DFT results

[DFT (PBE)] tetragonal Bi2O2Se (space group I4/mmm, No. 139): computed band gap = 0.39 eV
[revPBE] Ba (space group Im-3m): computed band gap = 0.00 eV; vs measured: band gap = 0 eV (bcc, a metal, no gap)
[HSE06@PBE] rhombohedral BrClLiNa (space group R3m, No. 160), pressure: 1.5 GPa: computed band gap = 5.77 eV
[r2SCAN meta-GGA] LiF (space group Fm-3m), +0.5% biaxial strain in the (001) plane: computed band gap = 9.95 eV; vs measured: unstrained LiF (Fm-3m): band gap = 13.6 eV (direct, at zone centre)